According to harmonic transition-state theory on rev-vdW-DF2, H2* → 2 H* on the (110) facet of NiAl, Al/Ni-terminated and precovered with 8.5 CH3 per nm² (0.94 nm² surface supercell) (remark: this method missed its lab check on clean surfaces' barriers; DFT didn't follow the whole path) has a decadic logarithm of the forward rate coefficient in s⁻¹ at 200 °C of 0.5, a decadic logarithm of the forward rate coefficient in s⁻¹ at 300 °C of 2.2, a decadic logarithm of the forward rate coefficient in s⁻¹ at 400 °C of 3.4, a log10(k_rev/s⁻¹) at 300 °C, per site at unit coverages of 2.6 and a log10 of the reactive sticking coefficient at 300 °C, neglecting site blocking by the layer of -9.5.

At the HSE06 (partly with r2SCAN force constants) + T-matrix and Boltzmann transport level, lead incorporated on the silicon sublattice in beta-silicon nitride [P6_3/m, no. 176] (uncharged defects, mean over crystal directions) (remark: the same calculation in r2SCAN missed its lab check; this method makes the pure crystal's conductivity far too high) shows a lattice thermal conductivity at 300 K for a defect concentration of 1 × 10¹⁷ cm⁻³ of 202 W/m·K, a lattice thermal conductivity at 300 K for a defect concentration of 1 × 10¹⁸ cm⁻³ of 188 W/m·K, a lattice thermal conductivity at 300 K for a defect concentration of 1 × 10¹⁹ cm⁻³ of 135 W/m·K and a kph (300 K, defect conc. 1e20 cm⁻³) of 53.9 W/m·K.

According to CCSD(T)//ωB97X-D3(BJ), the gas-phase dissociative ionization e⁻ + SeMe(OSiMe3) → Se(OSiMe3) + CH3⁺ + 2 e⁻ (remark: not checked against measurements) has a 0 K thermochemical threshold energy of 12.38 eV.

According to LAK on r2SCAN geometries, an O atom (bonded to 1 In, 1 Ga and 1 Zn; to 2 In, 1 Ga and 1 Zn without the defect; 2.58 Å from the defect) at an O vacancy (charge +2; the missing O was bonded to 1 Ga and 3 Zn; nearest metals Zn at 2.1 Å, Zn at 2.3 Å, Ga at 2.9 Å, Zn at 2.9 Å and Zn at 3.4 Å) in amorphous oxide with a metal composition of In:Ga:Zn = 1:1:2 (remark: such values missed their lab check; a learned potential made the glass) has an oxygen-17 quadrupolar coupling C_Q of 3.29 MHz.

At the HSE06 ΔSCF level, a Ga atom (bonded to 3 O at 1.79 to 1.83 Å and 1 F at 1.93 Å; bonded to the added F; 0.6 Å into the amorphous InGaZnO4 from the interface) at an O vacancy with added 2 F (charge 0; 2.4 Å into the amorphous Al2O3 from the interface) in a stack of amorphous InGaZnO4 with an amorphous Al2O3 overlayer (remark: atoms' shifts narrowly missed their lab check; one small model of the interface) shows a Ga 2p BE shift vs. the same atom without the defect of 0.49 eV.

According to r2SCAN+rVV10, a gain peak (mostly the O-H stretch of weakly hydrogen-bonded OH bonded to two Al; the 2nd highest in wavenumber of 3 such) in the infrared difference spectrum (after less before, reacting groups only, field normal to the surface, 20 cm-1 line width) of the step Ru(dmbd)(CO)3 → Ru(dmbd)(CO)2* + CO (dmbd = 2,3-dimethylbutadiene) on (0001)-oriented α-Al2O3 with a hydroxylated surface (15.3 bridging OH sites/nm²) (1.4 nm² supercell) (remark: such values missed their lab check in r2SCAN+rVV10; the product may have lower forms) has a ν̃_harm of 3791 1/cm.

According to HSE06, interstitial H next to interstitial O in monoclinic HfO2 [P21/c] (net spin 1 μB at charge +2 and 0 μB at charge +1, in a metastable form at charge +1) (remark: the pair isn't bound at some charges; one charge is only metastable; from an extrapolated curve; such values missed their lab check) has an energy released on relaxing charge state +2 from the equilibrium geometry of charge state +1 to its own of 1.44 eV.

According to r2SCAN molecular dynamics, the recoil ejection of GeHSiCl3 from the surface of HCl-modified H:Si0.5Ge0.5(100)-(2×1) (3.3 added HCl/nm², originally one H per dimer atom) (Ge at z_top − 3.46 Å (z_top = highest atom), GeHSiCl3 kicked as one unit along the outward normal, bonded to the surface via 1 Ge-Ge and 1 Ge-Si, A = 1.22 nm², T = 0 K, 9.963 eV recoil, single trajectory) has a kinetic energy of GeHSiCl3 along the surface normal at t = 18.39 fs of 9.16 eV, a kinetic energy of GeHSiCl3 along the surface normal at t = 35.99 fs of 7.72 eV, a kinetic energy of GeHSiCl3 along the surface normal at t = 55.79 fs of 6.15 eV, a kinetic energy of GeHSiCl3 along the surface normal at t = 90.99 fs of 1.14 eV, a kinetic energy of GeHSiCl3 along the surface normal at t = 126.19 fs of 1.01 eV and a kinetic energy of GeHSiCl3 along the surface normal at t = 137.19 fs of 2.37 eV.

According to HSE06 + one-dimensional multiphonon theory, the indium self-interstitial in zincblende indium(III) phosphide (overall spin moment 0 μB when the defect charge is +3, 1 μB when it is +2) (remark: other routes probably dominate; depends on where the coupling is taken; such values missed their lab check badly, and real capture can be far faster) has a σp(T = 300 K) for direct multiphonon capture of a hole at a defect of charge +2 of 3.4e-23 cm², a σp(T = 450 K) for direct multiphonon capture of a hole at a defect of charge +2 of 2.7e-22 cm², a direct multiphonon hole capture coefficient at 300 K for the defect in charge state +2 of 4.8e-16 cm³/s and an apparent activation energy Eσ for hole capture at charge +2, from the cross-section near 300 K of 0.14 eV.

According to r2SCAN ΔSCF, a Zn atom (with a share of the trapped electrons; neighbours O at 2.05, 2.07 and 2.13 Å; nearest metal Ga at 2.46 Å; 1.16 Å from the defect) at an O vacancy (charge 0; the missing O was bonded to 1 Ga and 3 Zn; nearest metals Zn at 1.2 Å, Ga at 1.9 Å, Zn at 2.3 Å, Zn at 2.6 Å and Zn at 3.6 Å) in amorphous oxide with a metal composition of In:Ga:Zn = 2:1:2 (remark: not checked against measurements; a learned potential made the glass) has a Zn 2p binding energy relative to the average for zinc in the defect-free film of 0.29 eV.

According to r2SCAN+rVV10, the reaction Zr-O-H* + InMe3 → Zr-O-InMe2* + CH4 (next cycle's ligand exchange; following O-H* + ZrCl4 → O-ZrCl3* + HCl and then O-ZrCl3* + H2O → O-ZrCl2(OH)* + HCl and then O-ZrCl2(OH)* + H2O → O-ZrCl(OH)2* + HCl and then O-ZrCl(OH)2* + H2O → O-Zr(OH)3* + HCl; the grafted Zr is bonded to one O and one OH of the surface) on (101)-oriented alpha-cristobalite SiO2 with a silanol number of 4.9 OH/nm2 (all single silanols) (1.63 nm² surface cell) (remark: other bonds change too) has an E_HOMO (slab, vs. vacuum, after reaction, any gas product removed) of -6.41 eV, a slab LUMO energy relative to vacuum after the reaction step (any gaseous product removed) of -1.35 eV and an outward dipole moment change Δμ per cell after the reaction step, relative to the surface before it, excluding any gas-phase product of 0.08 e Å.

At the PBEsol on HSE06 geometries level, a calcium–calcium defect pair (Ca_Al–Ca_Al) in wurtzite aluminum nitride (charge -1, spin 1/2, about Cs symmetry, nucleus: Al with 4 N at 1.87 to 1.90 Å, 4.5 Å from the atom with the most spin, mean of 2 alike) (remark: the sign means little, as η is near 1) shows a ²⁷Al nuclear quadrupole coupling constant (NQCC) of -2.18 MHz.

At the rev-vdW-DF2 level, N2O adsorbed on Rh(111) precovered with 2.5 Me-amd per nm² (1.57 nm² cell, Me-amd: N,N'-dimethylacetamidinate) shows a shortest N–Rh bond length between adsorbate and surface of 2.00 Å, a shortest O–Rh bond length between adsorbate and surface of 2.06 Å, a nitrogen–nitrogen bond length in the adsorbate of 1.21 Å and a r(N–O) within the adsorbate of 1.36 Å.

At the LAK on r2SCAN geometries level, an O atom (bonded to 2 In and 2 Ga; 3.62 Å from the defect) at interstitial H (charge -1; as a hydroxyl; nearest metals Ga at 2.4 Å, Ga at 2.4 Å, Ga at 2.5 Å, Ga at 2.7 Å and In at 2.9 Å) in amorphous indium-gallium oxide (1:2 In:Ga) (remark: such values missed their lab check; a learned potential made the glass; metals trap two of the electrons, and in HSE06 such forms are almost never as stable as charge +1; includes a lasting rearrangement of the glass) shows an oxygen-17 quadrupolar coupling C_Q of -2.96 MHz.

According to r2SCAN, the recoil ejection of Si2Br5 from the surface of initially clean Si(100)-p(2×2) (asymmetric dimers) with 13.5 Br/nm² added (whole Si2Br5 group kicked along the outward surface normal, 1 Si–Si bond to the surface, group's Si atom 3.48 Å below the topmost atom, 1.18 nm² cell, 0 K) (remark: on a coarse k-mesh that may miss the band edges) has a calculated slab band gap before the recoil of 1.79 eV.

According to PBEsol on r2SCAN geometries, Be on Al's site in TiAl3 [I4/mmm] (the lowest of the inequivalent sites, rich limits set by the pure elements or spontaneous vacancies, ignoring other compounds) (remark: not checked against measurements) has a dissolution energy of Be from bulk Be (Ti-rich) of 0.41 eV and a dissolution energy of Be from bulk Be (Al-rich) of 0.95 eV.

At the DD-PBE0 on HSE06 geometries level, a nitrogen–aluminum defect pair (N_O–Al_La) in hexagonal lanthana (charge 0, spin 1/2, on the O site with 6 La at a mean 2.73 Å, about Cs symmetry, nucleus: La with 6 O at 2.39 to 2.74 Å and 1 N at 2.43 Å, 2.43 Å from the atom with the most spin) (remark: this charge is never the stable one; the isotropic part lacks core polarization) shows an isotropic part of the ¹³⁹La hyperfine tensor of 260 MHz and an anisotropic HF constant b of ¹³⁹La (defined by A∥ = a + 2b) of 61.8 MHz.

According to PBEsol on r2SCAN+rVV10 geometries, polar o-phase (Pca21) Hf0.5Zr0.5O2(001) with RuAl(110) top and bottom contacts shorted together (8 cation planes, ordered alloy, strained CsCl-type RuAl (film lattice), abrupt monodomain, P vs cubic fluorite, +1/2 N per outermost cation at the top interface, P toward the top interface) (remark: the same calculation in HSE06 missed its lab check) has an EC − EF at the interface that the polarisation points away from of 1.39 eV, an electron barrier Φe at the interface with positive bound polarization charge of 1.23 eV, a p-type Schottky barrier with polarisation pointing away from the interface of 2.66 eV and a p-type Schottky barrier with polarisation pointing towards the interface of 2.82 eV.

According to PBE0-D3(BJ) on r2SCAN+rVV10 geometries, the reaction La-O + CH3OH → La-OCH3 + H-O of one molecule with one La-O bond in LaAlO3 in the amorphous state (for a single typical 2.33 Å bond, target La 7-fold coordinated by O, leaving O attached to 1 Al and 2 La at 98° and 131° to the bond) (remark: a learned potential made the glass) has a calculated gamma-point energy gap of the simulation cell before exposure to the molecule of 6.04 eV and a calculated Eg (supercell, Γ, pre-reaction complex) of 6.01 eV.

At the LAK on r2SCAN geometries level, an O atom (bonded to 2 In and 1 Zn; 3.26 Å from the defect) at an O vacancy with one H 2.5 Å away (charge -1; as H on metal; the missing O was bonded to 4 In; the metals nearest to the vacant site are In at 1.6 Å, In at 1.9 Å, In at 2.4 Å, In at 2.6 Å and Zn at 3.6 Å) in amorphous indium-zinc oxide (2:1 In:Zn) (remark: such values missed their lab check; a learned potential made the glass; it may ionize in a larger cell; metals trap two of the electrons, and in HSE06 such forms are almost never as stable as charge +1) shows an oxygen-17 quadrupolar coupling C_Q of 4.13 MHz.

At the harmonic transition-state theory on optB88-vdW//rev-vdW-DF2 level, the reaction Ru(acac)2(CO)2* + H* → Ru(acac)(CO)2* + Hacac* on Al-terminated RuAl(100) precovered with 11.2 H per nm² (1.61 nm² cell, Hacac: acetylacetone (enol), acac: acetylacetonate) (remark: the same calculation in rev-vdW-DF2 missed its lab check on clean surfaces' barriers; the barrier may be too low, as DFT didn't follow the whole path; DFT didn't follow the whole path; may be too fast, as any rise to the separated fragments isn't counted) shows a log10 of the forward reaction rate per site in s⁻¹ at unit coverages and 200 °C of -11.3, a log10 of the forward reaction rate per site in s⁻¹ at unit coverages and 300 °C of -7.0 and a log10 of the forward reaction rate per site in s⁻¹ at unit coverages and 400 °C of -3.9.

At the G0W0@ωB97X-D3(BJ)//ωB97X-D3(BJ) level, gaseous RuO2H (name: hydridodioxoruthenium) (remark: not checked against measurements) shows an electron binding energy of occupied level 7, numbered downward from the highest with degenerate levels taken together of 13.6 eV, an electron binding energy of occupied level 8, numbered downward from the highest with degenerate levels taken together of 14.4 eV, an electron binding energy of occupied level 9, numbered downward from the highest with degenerate levels taken together of 15.4 eV, an electron binding energy of occupied level 10, numbered downward from the highest with degenerate levels taken together of 15.7 eV, an electron binding energy of occupied level 11, numbered downward from the highest with degenerate levels taken together of 16.2 eV and an electron binding energy of occupied level 12, numbered downward from the highest with degenerate levels taken together of 28.7 eV.

At the r2SCAN+rVV10 level, HBr on the fluorinated (111) surface of bixbyite In2O3 carrying 10.1 F atoms per nm² (molecular adsorption, coverage 0.56 nm⁻²) (remark: one of several forms of this termination; at best metastable, as a reacted form is lower in r2SCAN+rVV10) shows a net atoms-in-molecules (Bader) charge on the adsorbate of 0.12 e and a vacuum-level change caused by the adsorbate of -0.27 eV.

According to r2SCAN-D4/SMD//B3LYP-D4, rupture of the silicon–carbon bond of the low-k organosilicate model compound Si(OH)3-CH3 by the F⁻ anion in an aqueous medium (explicit solvation by 6 further H2O, 1 mol dm⁻³ etchant, by an associative mechanism) (remark: this method missed its lab check) has a Gibbs free energy of the reactant complex relative to the separated reactants at 25 °C of 0.7 kJ/mol, an activation free energy from the separated reactants to the first transition state (Si–F bond formation) at 25 °C of 46.7 kJ/mol, a Gibbs free energy of the intermediate (adduct) relative to the separated reactants at 25 °C of 40.2 kJ/mol, a Gibbs free energy change ΔG on going from the separated reactants to the second TS (Si–C scission and hydrogen transfer) at 25 °C of 140.2 kJ/mol and a Gibbs energy ΔG of the post-reactive complex relative to the reactants at infinite separation (25 °C) of -86.3 kJ/mol.

At the HSE06 level, interstitial Ar in Dy2O3 [Ia-3] (remark: this charge state isn't settled) shows a shortest Ar–O bond length, q = +3 of 2.54 Å, a shortest Ar–O bond length, q = 0 of 2.55 Å and a shortest Ar–O bond length, q = -1 of 2.52 Å.

According to LAK on r2SCAN geometries, F-43m GaSb containing 5.5×10²⁰ cm⁻³ of P_Sb defects (3.12% of Sb sites) (ordered doping with neutral centers, lattice parameters constrained to undoped r2SCAN+rVV10 values, excluding spin-orbit coupling) (remark: not checked against measurements) has a number of delocalized host-band carriers per dopant atom of 0.00.

At the PBEsol level, antipolar orthorhombic (Pbca) ZrO2 with Zn on 6.25% of the cation sites and Mo on 6.25% of the cation sites (stress-free, one quasi-random Zr28Zn2Mo2O64 cell) (remark: not checked against measurements) shows a ΔE relative to the polar Pca2_1 phase of -1.9 meV per formula unit.

According to r2SCAN molecular dynamics, the recoil ejection of F from the surface of initially bare Mo(110), then modified (added F: 3.6 per nm²) (kick along the outward normal to the F atom, which has 3 F-Mo bonds to the surface and is outermost, 0.84 nm² cell at 0 K, one trajectory after a recoil of 5.69 eV) (remark: the fragment may still share charge with the slab where its flight was stopped) has a normal translational energy En of F at time 7.26 fs of 4.87 eV, a normal translational energy En of F at time 15.44 fs of 3.54 eV, a normal translational energy En of F at time 23.42 fs of 2.59 eV, a normal translational energy En of F at time 34.85 fs of 1.74 eV, a normal translational energy En of F at time 48.52 fs of 1.31 eV and a normal translational energy En of F at time 61.16 fs of 1.13 eV.

According to G0W0@ωB97X-D3(BJ)//ωB97X-D3(BJ), gaseous BMe2(Me-amd) (name: (N,N'-dimethylacetamidinato)dimethylborane) has an electron binding energy of occupied level 13, numbered downward from the highest with degenerate levels taken together of 15.0 eV, an electron binding energy of occupied level 14, numbered downward from the highest with degenerate levels taken together of 15.9 eV, an electron binding energy of occupied level 15, numbered downward from the highest with degenerate levels taken together of 16.8 eV, an electron binding energy of occupied level 16, numbered downward from the highest with degenerate levels taken together of 17.0 eV and an electron binding energy of occupied level 17, numbered downward from the highest with degenerate levels taken together of 18.1 eV.

According to rev-vdW-DF2, Si2Cl6 adsorbed on Si-terminated Mo3Si(110) precovered with 3.0 CO per nm² (1.35 nm² cell) has a net QTAIM charge on the adsorbate of -0.04 e, a change in surface work function after adsorption of -0.45 eV and a largest harmonic frequency of the adsorbed species of 588 1/cm.

At the r2SCAN level, a hydrogen–nitrogen defect pair (H_i–N_O) in sinoite (disilicon dinitride oxide) (ground-state configuration in each charge state) (remark: not checked against measurements) shows a lowest principal elastic dipole moment at charge 0 (positive sign: defect expands the lattice) of -1.5 eV, a middle principal value of the elastic dipole tensor Pij at q = 0 (positive = expands the crystal) of 0.6 eV and a highest principal component of the elastic dipole tensor, P_max (charge state 0, positive for expansion of the host) of 3.6 eV.

At the LAK on r2SCAN geometries level, an O atom (bonded to 1 In, 1 Ga and 1 Zn; 2.79 Å from the defect) at an O vacancy (charge 0; the missing O was bonded to 2 In and 2 Zn; nearest metals In at 1.6 Å, In at 1.8 Å, Zn at 2.3 Å, Zn at 2.5 Å and Zn at 3.2 Å) in amorphous oxide with a metal composition of In:Ga:Zn = 3:1:1 (remark: such values missed their lab check; a learned potential made the glass; includes a lasting rearrangement of the glass) shows an oxygen-17 quadrupolar coupling C_Q of 5.06 MHz.